Computed values

PET-MAD-S 1.6 (machine-learned potential) run on ordered Ba2.5Sr0.5LaCd4 [I4/mmm, #139] finished: B0 = 29 GPa
GGA-PBEsol run on Cs3NbO8 [I-42m, #121] finished: B0 = 30 GPa
r²SCAN run on Lu3Pb7 [Cmmm] finished: B0 = 56 GPa
r²SCAN run on Y2PbC [P63/mmc, #194], with the lattice vectors of Y2SnC finished: B0 = 88 GPa